Computed values

[DFT (PBE)] Al₆AsP₂Sb₃ [No. 157]: mass density = 3.578 g/cc, ⟨dNN⟩ = 2.486 Å, lattice parameter along the a axis = 7.200 Å, c-axis lattice parameter = 6.864 Å, mean nearest-neighbour (NN) distance of arsenic for a coordination number of 4 = 2.547 Å, mean nearest-neighbour (NN) distance of phosphorus for a coordination number of 4 = 2.453 Å
[PBE+D3(BJ)] MoReS₈TiW [No. 25]: mass density = 6.157 g/cc, ⟨dNN⟩ = 2.391 Å, lattice parameter along the a axis = 3.158 Å, b-axis length = 11.94 Å, c-axis lattice parameter = 5.510 Å, mean nearest-neighbour (NN) distance of tungsten for a coordination number of 6 = 2.406 Å
[DFT (r2SCAN)] Cd₂MgS₂Te [No. 9]: mass density = 4.453 g/cc, ⟨dNN⟩ = 2.549 Å, lattice parameter along the a axis = 7.365 Å, b-axis length = 12.85 Å, c-axis lattice parameter = 7.354 Å, conventional unit-cell parameter β = 109.2 degrees
[PBE+D3(BJ)] Br₄Nb₂SSe₃ [No. 8]: mass density = 5.199 g/cc, ⟨dNN⟩ = 2.491 Å, lattice parameter along the a axis = 6.594 Å, b-axis length = 11.61 Å, c-axis lattice parameter = 6.908 Å, conventional unit-cell parameter β = 110.7 degrees